Formula; Space group; System; Functional; Remark; Result
rhombohedral AuAlS2 (gold aluminum sulfide); R-3m, #166; (11-20) surface, 12.3 Å thick film; SCAN; -; ionization energy 6.20 eV
rhombohedral Ge4S3SnTe2(11-20); R3m, #160; 6.0 Å thick film; DFT-r2SCAN; -; ionization energy 4.76 eV
tetragonal BeZn3Te4 (beryllium zinc telluride); I-42m, #121; (100) surface, 14.9 Å thick film; DFT-HSE06; -; surface energy 0.84 J/m2
tetragonal KLiS (potassium lithium sulfide); P4/nmm, #129; (100) surface, 4.3 Å thick film; HSE06+BSE; -; "binding energy of the lowest direct exciton 1.611 eV; energy of the lowest bright exciton 1.067 eV"
CaPbO3; Pnma; (001) surface, 5.7 Å film; HISS; -; electron affinity 3.85 eV
orthorhombic Ru3Co3CuNi intermetallic; Pmm2, #25; -; DFT-r2SCAN; -; net moment 0.99 μB/atom
monoclinic Fe5O8 (iron oxide); C2/m, #12; -; MACE-MPA-0 (machine-learned potential); -; bulk modulus 149 GPa
hexagonal SrTa4O11 (strontium tantalum oxide); P6322, #182; point defect Si(O) (site 3 of 3), 1 in every 22 substituted; r2SCAN+D3(BJ)-ATM; -; substitution energy 8.47 eV
rhombohedral TiMoC (titanium molybdenum carbide); R3m, #160; (11-20) surface, 6.0 Å thick film; PET-OMat-S (machine-learned potential); -; surface energy 3.02 J/m2
stannite copper cadmium tin selenide; I-42m, #121; point defect Ge(Sn), 1 in every 4 substituted; DFT-r2SCAN; -; "lattice constant a 5.836 Å; lattice constant c 11.37 Å; mean distance from the doped site to its 4 nearest neighbours 2.426 Å; change in volume per atom -1.492 %"
orthorhombic MnAl2 intermetallic; Fddd, #70; -; DFT-r2SCAN; doubtful; volume 14.1 Å³/atom
CsCl-type ruthenium monosilicide; Pm-3m, #221; point defect Cu(Si), 1 in every 16 substituted; DFT-r2SCAN; -; density of states within about 0.4 eV of the Fermi level 0.216 states/eV per atom